Simulation summary

Compound & System & Functional & Remark & Calculated direct band gap [eV] \\
\hline
pyrite FeS$_{2}$ (001) surface & film 5.3 angstroms in thickness & LDA & doubtful & 0.479 \\